First-principles data

| compound | symmetry | functional | result |
|---|---|---|---|
| Al2S3 | Pbcn | r²SCAN | net magnetization 0.00 Bohr magnetons per atom |
| BaMnRuH6 | Cc | r²SCAN | shear modulus 25 GPa; modulus of elasticity 66 GPa |